Calculated properties

binary-encounter-Bethe (BEB) theory on G0W0 levels//ωB97X-D3(BJ) gives gaseous WBr5 (name: tungsten pentabromide) (remark: not checked against measurements) an electron-impact total ionization cross section (TICS) at 10 eV of 0.164 Å², an electron-impact total ionization cross section (TICS) at 12 eV of 1.81 Å², an electron-impact total ionization cross section (TICS) at 15 eV of 6.38 Å², an electron-impact total ionization cross section (TICS) at 20 eV of 13.4 Å², an electron-impact total ionization cross section (TICS) at 30 eV of 21.4 Å² and an electron-impact total ionization cross section (TICS) at 50 eV of 26.5 Å².
binary-encounter-Bethe (BEB) theory on G0W0 levels//ωB97X-D3(BJ) gives gaseous Fe(CO)2(NO)2 (name: dicarbonyldinitrosyliron) (remark: not checked against measurements; spin-contaminated) an electron-impact total ionization cross section (TICS) at 10 eV of 0.326 Å², an electron-impact total ionization cross section (TICS) at 12 eV of 0.970 Å², an electron-impact total ionization cross section (TICS) at 15 eV of 1.87 Å², an electron-impact total ionization cross section (TICS) at 20 eV of 4.28 Å², an electron-impact total ionization cross section (TICS) at 30 eV of 9.03 Å² and an electron-impact total ionization cross section (TICS) at 50 eV of 13.8 Å².
binary-encounter-Bethe (BEB) theory on G0W0 levels//ωB97X-D3(BJ) gives gaseous SeF2 (name: selenium difluoride) (remark: not checked against measurements) an electron-impact total ionization cross section (TICS) at 10 eV of 0.00444 Å², an electron-impact total ionization cross section (TICS) at 12 eV of 0.263 Å², an electron-impact total ionization cross section (TICS) at 15 eV of 0.626 Å², an electron-impact total ionization cross section (TICS) at 20 eV of 1.63 Å², an electron-impact total ionization cross section (TICS) at 30 eV of 3.44 Å² and an electron-impact total ionization cross section (TICS) at 50 eV of 5.20 Å².
binary-encounter-Bethe (BEB) theory on G0W0 levels//ωB97X-D3(BJ) predicts that gaseous YH3 (name: yttrium trihydride) (remark: not checked against measurements) has an electron-impact total ionization cross section (TICS) at 10 eV of 0.155 Å², an electron-impact total ionization cross section (TICS) at 12 eV of 1.23 Å², an electron-impact total ionization cross section (TICS) at 15 eV of 2.83 Å², an electron-impact total ionization cross section (TICS) at 20 eV of 4.65 Å², an electron-impact total ionization cross section (TICS) at 30 eV of 6.32 Å² and an electron-impact total ionization cross section (TICS) at 50 eV of 7.13 Å².
binary-encounter-Bethe (BEB) theory on G0W0 levels//ωB97X-D3(BJ) predicts that gaseous AuMe(C2H4) (name: (ethylene)(methyl)gold) (remark: not checked against measurements) has an electron-impact total ionization cross section (TICS) at 10 eV of 0.236 Å², an electron-impact total ionization cross section (TICS) at 12 eV of 1.16 Å², an electron-impact total ionization cross section (TICS) at 15 eV of 3.18 Å², an electron-impact total ionization cross section (TICS) at 20 eV of 6.74 Å², an electron-impact total ionization cross section (TICS) at 30 eV of 11.7 Å² and an electron-impact total ionization cross section (TICS) at 50 eV of 15.5 Å².
binary-encounter-Bethe (BEB) theory on Hartree-Fock orbitals with an ωB97M-V threshold gives gaseous Zr(OMe)3(OSiMe3) (name: trimethoxo(trimethylsiloxo)zirconium) (remark: not checked against measurements) an electron-impact total ionization cross section (TICS) at 10 eV of 0.0778 Å², an electron-impact total ionization cross section (TICS) at 12 eV of 0.686 Å², an electron-impact total ionization cross section (TICS) at 15 eV of 2.89 Å², an electron-impact total ionization cross section (TICS) at 20 eV of 9.06 Å², an electron-impact total ionization cross section (TICS) at 30 eV of 18.7 Å² and an electron-impact total ionization cross section (TICS) at 50 eV of 27.2 Å².
binary-encounter-Bethe (BEB) theory on G0W0 levels//ωB97X-D3(BJ) predicts that gaseous RuH(PF3)3 (name: hydridotris(trifluorophosphine)ruthenium) (remark: not checked against measurements) has an electron-impact total ionization cross section (TICS) at 10 eV of 0.153 Å², an electron-impact total ionization cross section (TICS) at 12 eV of 0.853 Å², an electron-impact total ionization cross section (TICS) at 15 eV of 2.21 Å², an electron-impact total ionization cross section (TICS) at 20 eV of 5.56 Å², an electron-impact total ionization cross section (TICS) at 30 eV of 12.7 Å² and an electron-impact total ionization cross section (TICS) at 50 eV of 20.0 Å².
binary-encounter-Bethe (BEB) theory on G0W0 levels//ωB97X-D3(BJ) gives gaseous SnMeF2 (name: difluoro(methyl)tin) (remark: not checked against measurements) an electron-impact total ionization cross section (TICS) at 10 eV of 0.0295 Å², an electron-impact total ionization cross section (TICS) at 12 eV of 0.185 Å², an electron-impact total ionization cross section (TICS) at 15 eV of 0.687 Å², an electron-impact total ionization cross section (TICS) at 20 eV of 2.57 Å², an electron-impact total ionization cross section (TICS) at 30 eV of 5.44 Å² and an electron-impact total ionization cross section (TICS) at 50 eV of 8.02 Å².